Calculated properties

We ran PBEsol ΔSCF on r²SCAN+rVV10 geometries on a C atom (in a molecule with no bond to the surface; bonded to 2 O and C) of intact adsorbed CF3COOH on amorphous SiO2 with 4.1 Si-CH3 per nm² (coverage 0.69 per nm²) (remark: not checked against measurements; one small patch, and a learned potential made the glass; less sure, as electrons probably drifted into a level that the hole pulls down) and found that its core-level C 1s binding-energy shift (relative to C bonded to 2 O and C in gaseous CF3COOH) is -1.70 eV.
We ran PBEsol ΔSCF on r²SCAN+rVV10 geometries on a C atom (bonded to 3 H and C; 3.1 Å above the adsorbate-free surface's top heavy atom) of intact adsorbed Ru(EtCp)2 on clean α-Al2O3(0001) (at a coverage of 0.73/nm²) (remark: not checked against measurements) and found that its core-level C 1s binding-energy shift (relative to C bonded to 3 H and C in gaseous Ru(EtCp)2) is -0.04 eV.